Simulation summary

orthorhombic TaNbO5 [Pmc2_1, orthorhombic], +1.5% biaxial strain in the (010) plane by DFT-PBE (remark: doubtful) -> direction-averaged hole mass mh (harmonic mean) 5.610 m_e
orthorhombic La2Cl3I3 [Amm2, orthorhombic] by PBE+D3(BJ) (remark: doubtful) -> direction-averaged hole mass mh (harmonic mean) 0.820 m_e
tetragonal CsLiZnF4 [P4/mmm, tetragonal], at 6 GPa by PBE+D3 -> direction-averaged hole mass mh (harmonic mean) 1.394 m_e
Al4TeSe2S [P3] by PBE+D3(BJ) -> direction-averaged hole mass mh (harmonic mean) 0.460 m_e, energy relative to the P3m1 ordering -28.98 meV per atom
MoSTe, sheet, -2% uniaxial strain along a shortest lattice vector by PBEsol+D3(BJ) (remark: doubtful) -> direction-averaged hole mass mh (harmonic mean) 2.064 m_e
monoclinic Sn4S2SeTe [Pm, monoclinic] by rev-vdW-DF2 (remark: doubtful) -> direction-averaged hole mass mh (harmonic mean) 0.675 m_e
ferroelectric orthorhombic zirconium(IV) oxide, -3% biaxial strain in the (001) plane, other dimensions held by r2SCAN+rVV10 (remark: doubtful) -> direction-averaged hole mass mh (harmonic mean) 1.458 m_e
tetragonal PbZrO2Se [P4mm, tetragonal], +2% biaxial strain in the (100) plane by GLLB-SC -> direction-averaged hole mass mh (harmonic mean) 0.755 m_e
monoclinic HgIn2As2Br2 [C2, monoclinic], +2.25% shear strain between [001] and [010] by PW91 -> direction-averaged hole mass mh (harmonic mean) 0.630 m_e, energy difference ΔE with respect to the unstrained lattice 0.617 meV per atom, tangential stress 0.263 GPa
orthorhombic KAgAlF5 [Pmmm, orthorhombic], +1.12% shear strain between [001] and [100] by DFT-PBE (remark: doubtful) -> direction-averaged hole mass mh (harmonic mean) 4.978 m_e
monoclinic ScCu3Al2O6 [C2/m, monoclinic] by DFT-PBE (remark: doubtful) -> direction-averaged hole mass mh (harmonic mean) 4.045 m_e
monoclinic Al4S3Se3 [P2/m, monoclinic], +1.5% uniaxial strain along [100], other dimensions held by PBE+D3(BJ) (remark: doubtful) -> direction-averaged hole mass mh (harmonic mean) 0.577 m_e
orthorhombic LaTiTaO6 [Pna2_1, orthorhombic] by DFT-PBE (remark: doubtful) -> direction-averaged hole mass mh (harmonic mean) 2.004 m_e
rhombohedral Pb5S2Se3 [R-3m, rhombohedral] by DFT (LDA) (remark: doubtful: the gap is so narrow that the bands may be inverted) -> direction-averaged hole mass mh (harmonic mean) 0.086 m_e
HfTi2SiO8 [Pm] by rSCAN -> direction-averaged hole mass mh (harmonic mean) 1.875 m_e
tetragonal Ga2PAs [P-4m2, tetragonal], -0.5% biaxial strain in the (100) plane by PW91 -> direction-averaged hole mass mh (harmonic mean) 0.118 m_e, energy difference ΔE with respect to the unstrained lattice 0.561 meV per atom, average in-plane stress (σxx + σyy)/2 (tensile > 0) -0.798 GPa
GaAlN2 [P3m1], +2% biaxial strain in the (0001) plane by DFT-PBEsol -> direction-averaged hole mass mh (harmonic mean) 0.610 m_e, energy difference ΔE with respect to the unstrained lattice 11.40 meV per atom, average in-plane stress (σxx + σyy)/2 (tensile > 0) 8.233 GPa
MgZn3Se4 [Cm] by PBE+D3 -> direction-averaged hole mass mh (harmonic mean) 0.320 m_e
Ga8P7Sb [Cm] by GLLB-SC -> direction-averaged hole mass mh (harmonic mean) 0.236 m_e
Mg3Pb5S7Se [R3m] by DFT (r2SCAN) (remark: doubtful: the gap is so narrow that the bands may be inverted) -> direction-averaged hole mass mh (harmonic mean) 0.231 m_e
cinnabar (HgS) [P3221], -3% biaxial strain in the (0001) plane by DFT (LDA) -> direction-averaged hole mass mh (harmonic mean) 0.545 m_e, energy difference ΔE with respect to the unstrained lattice 8.104 meV per atom, average in-plane stress (σxx + σyy)/2 (tensile > 0) -1.918 GPa
h-boron nitride, +1.5% shear strain between [11-20] and [1-100] by DFT-PBE (remark: doubtful) -> direction-averaged hole mass mh (harmonic mean) 0.961 m_e
WMoSe4, sheet, -0.5% biaxial strain in its plane by GLLB-SC -> direction-averaged hole mass mh (harmonic mean) 0.544 m_e
trigonal Sn3S5Se [P3m1, trigonal] by r2SCAN+D3(BJ) -> direction-averaged hole mass mh (harmonic mean) 0.563 m_e
trigonal HfSeS [P-3m1, trigonal], +1.5% biaxial strain in the (0001) plane by LDA (VWN) (remark: doubtful: the gap is so narrow that the bands may be inverted) -> direction-averaged hole mass mh (harmonic mean) 0.251 m_e
tetragonal SrZrO3 (strontium zirconium trioxide) [I4/mcm, tetragonal], on the lattice of BaZrO3 by DFT-PBE (remark: doubtful) -> direction-averaged hole mass mh (harmonic mean) 2.148 m_e
CdZnI4, sheet by DFT-PBE -> direction-averaged hole mass mh (harmonic mean) 0.622 m_e, mean in-plane stiffness (2D Young's modulus) 20.32 N/m
orthorhombic TiSi2O6 [C222, orthorhombic] by DFT-PBE -> direction-averaged hole mass mh (harmonic mean) 2.022 m_e
KRbInLiCl6 [F-43m] by DFT-PBEsol (remark: doubtful) -> direction-averaged hole mass mh (harmonic mean) 1.302 m_e
Mg5ZnO6 [C2/m], -2.4% uniaxial strain along [100] by DFT (LDA) -> direction-averaged hole mass mh (harmonic mean) 1.742 m_e, energy difference ΔE with respect to the unstrained lattice 4.833 meV per atom, uniaxial tensile stress (negative in compression) -7.262 GPa
Ge5SiN8 [I-4], +1% biaxial strain in the (001) plane by DFT (LDA) (remark: doubtful) -> direction-averaged hole mass mh (harmonic mean) 1.433 m_e
monoclinic InAl3PAs3 [Pm, monoclinic] by DFT (LDA) -> direction-averaged hole mass mh (harmonic mean) 0.221 m_e